Computed values

formula; symmetry; system; method; result
HfNb3C3; I4132; -; r2SCAN; energy of formation -0.74 eV/atom
MgAl15Hf7O36(PO4); Pm; -; r²SCAN0; net moment 0.00 μB/atom
Zn2AlSbSe2; Imm2; -; r2SCAN; calculated band gap 1.37 eV
Y5Ni2Au3Pb5; Imm2; neutral missing Pb atom; r2SCAN; change of the net moment by a vacancy 0.00 μB
CsMg4SbTe3; P21; -; optB86b-vdW; volume 34.5 Å³/atom
Ti2Mo3N6; P63/mcm; (11-23) surface; r2SCAN; work function 3.80 eV
Sr3V2O8 (strontium orthovanadate); R-3c; -; r2SCAN; net moment 0.00 μB/atom
Se2O5 (diselenium pentoxide); P21/c; -; G₀W₀@r²SCAN (with r²SCAN's spin-orbit coupling added); "calculated least direct gap by G0W0 with spin-orbit coupling 5.74 eV; calculated excess of the least direct gap over the band gap by G0W0 with spin-orbit coupling 0.00 eV"
scheelite-type rubidium perrhenate; -; -; G₀W₀@r²SCAN, before the exciton; calculated band gap by G0W0, before the exciton 7.55 eV
CdAl2Te4; Pmn21; -; r²SCAN+rVV10; volume 32.2 Å³/atom
Ca6Te2O13; P1; -; r2SCAN; volume 13.8 Å³/atom
Ir2Au4Be2Al; I4/mmm; -; r2SCAN; volume 14.1 Å³/atom